We ran r2SCAN on an O atom (bonded to 2 In and 1 Ga at 1.86 to 2.08 Å) in amorphous In-Ga-Zn oxide (In:Ga:Zn = 1:2:1) (defect-free, quenched sample 2) (remark: such values missed their lab check; a learned potential made the glass) and found that its quadrupole coupling C_Q of ¹⁷O is 4.61 MHz and its field-gradient asymmetry η is 0.38.